| Compound | Symmetry | System | Method | Remark | Result |
|---|---|---|---|---|---|
| zinc-blende GaAs | F-43m | interstitial H, charge -1, atom: As with 4 Ga at 2.44 to 2.91 Å, 4.6 Å from the defect | HSE06 ΔSCF on r²SCAN geometries | such values missed their lab check; one k-point can split like atoms by about 0.3 eV | As 3d BE shift vs. pristine crystal -0.70 eV |
| CuAu-I ordered InGaAs2 | P-4m2 | vacancy of As next to interstitial H, In and Ga in alternate (001) planes (the real alloy is mostly random), charge 0, atom: As with 2 Ga at 2.41 to 2.49 Å and 2 In at 2.65 to 2.66 Å, 4.0 Å from the defect | HSE06 ΔSCF on r²SCAN geometries | such values missed their lab check; one k-point can split like atoms by about 0.3 eV | As 3d BE shift vs. pristine crystal 0.23 eV |
| GaN | - | arsenic substitutional on nitrogen adjacent to the nitrogen vacancy, charge +3, atom: As with 4 Ga at 2.24 to 2.32 Å, part of the defect | r²SCAN ΔSCF | such values missed their lab check | As 3d binding energy minus that of arsenic substituting for gallium in charge state +2 -3.61 eV; initial-state component of the As 3d XPS chemical shift, referenced to arsenic substituting for gallium in the +2 charge state -3.52 eV; final-state contribution to the As 3d core-level shift relative to As on the Ga site in charge state +2 -0.09 eV |